Computed values

We ran DFT (PBEsol) on Ruddlesden-Popper Sr5Ti4O13 with 2 Sr replaced by La and 2 Ti replaced by Sc per 2 formula units (lowest arrangement found, stress-free, space group P-1) (remark: not checked against measurements) and found that its frequency of the lowest optical mode at Γ in the 44-atom cell without LO-TO splitting is 39 cm⁻¹ and its highest zone-centre optical phonon frequency in the 44-atom cell without LO-TO splitting is 792 cm⁻¹. We ran DFT (PBEsol) on rock-salt MgO:(Li,F) with 2 Li_Mg and 2 F_O in 16 formula units (lowest arrangement found, stress-free, space group Fmmm) (remark: not checked against measurements) and found that its frequency of the lowest optical mode at Γ in the 32-atom cell without LO-TO splitting is 225 cm⁻¹ and its highest zone-centre optical phonon frequency in the 32-atom cell without LO-TO splitting is 591 cm⁻¹. When (Pb, Ta) co-doped anatase TiO2 (1 Pb_Ti + 2 Ta_Ti in 16 f.u.) (lowest arrangement found, stress-free, space group P1) is calculated with DFT (PBEsol) (remark: not checked against measurements), the frequency of the lowest optical mode at Γ in the 48-atom cell without LO-TO splitting is 47 cm⁻¹ and the highest zone-centre optical phonon frequency in the 48-atom cell without LO-TO splitting is 928 cm⁻¹. When rutile TiO2 with 1 Ga for Ti and 1 Sb for Ti in 16 formula units (lowest arrangement found, stress-free, space group Fmm2) is calculated with DFT (PBEsol) (remark: not checked against measurements; its symmetry isn't settled), the frequency of the lowest optical mode at Γ in the 48-atom cell without LO-TO splitting is 16 cm⁻¹ and the highest zone-centre optical phonon frequency in the 48-atom cell without LO-TO splitting is 791 cm⁻¹. We ran DFT (PBEsol) on the 16-formula-unit anatase TiO2 cell containing 1 substitutional Y_Ti and 1 interstitial Li_i (lowest arrangement found, stress-free, space group P1) (remark: not checked against measurements) and found that its frequency of the lowest optical mode at Γ in the 49-atom cell without LO-TO splitting is 68 cm⁻¹ and its highest zone-centre optical phonon frequency in the 49-atom cell without LO-TO splitting is 837 cm⁻¹.